Calculated properties

With harmonic transition-state theory on rev-vdW-DF2, we obtain for N(CH3)2 elimination from Al(N(CH3)2)3* to Al(N(CH3)2)2* + N(CH3)2* on Al-terminated RuAl(100) with an F precoverage of 11.2 per nm² (periodic surface cell of 1.61 square nanometres) (remark: this method missed its lab check on clean surfaces' barriers; the layer rearranges into a higher form than its reference, and a lower one may exist; the barrier may be too high, as the path starts above the reactants' lowest state; the search may have missed a lower arrangement of the layer; may be too fast, as any rise to the separated fragments isn't counted) a log10 of the forward rate constant in s⁻¹ (200 °C) of 2.5, a log10 of the forward rate constant in s⁻¹ (300 °C) of 4.8 and a log10 of the forward rate constant in s⁻¹ (400 °C) of 6.3.
Calculations on the reaction SiH3CH3* → CH3* + SiH3* on Mo/Si-terminated tetragonal MoSi2(110) with harmonic transition-state theory on r²SCAN+rVV10//rev-vdW-DF2 (remark: the same calculation in rev-vdW-DF2 missed its lab check on barriers) yield a log10 of the forward rate constant in s⁻¹ (200 °C) of -1.1, a log10 of the forward rate constant in s⁻¹ (300 °C) of 1.2, a log10 of the forward rate constant in s⁻¹ (400 °C) of 2.8, a log10 of the backward rate constant in s⁻¹ (300 °C, per site at unit coverages) of 7.6 and a log10 of the reaction probability per collision from the gas (300 °C) of -1.8.
With harmonic transition-state theory on r²SCAN+rVV10//rev-vdW-DF2, we obtain for Al(CH3)2Cl* → Al(CH3)2* + Cl* on the Al-terminated D0₂₃ ZrAl3(110) surface (remark: the same calculation in rev-vdW-DF2 missed its lab check on barriers) a log10 of the forward rate constant in s⁻¹ (200 °C) of 11.2, a log10 of the forward rate constant in s⁻¹ (300 °C) of 11.5, a log10 of the forward rate constant in s⁻¹ (400 °C) of 11.6, a log10 of the backward rate constant in s⁻¹ (300 °C, per site at unit coverages) of 11.4 and a log10 of the reaction probability per collision from the gas (300 °C) of 0.0.
Calculations on the H-transfer step from adsorbed CHCCH2O to the Co(0001) surface, CHCCH2O* → CHCCHO* + H* with harmonic transition-state theory on RPBE//rev-vdW-DF2 yield a log10 of the forward rate constant in s⁻¹ (200 °C) of 7.9, a log10 of the forward rate constant in s⁻¹ (300 °C) of 8.8, a log10 of the forward rate constant in s⁻¹ (400 °C) of 9.5 and a log10 of the backward rate constant in s⁻¹ (300 °C, per site at unit coverages) of 7.2.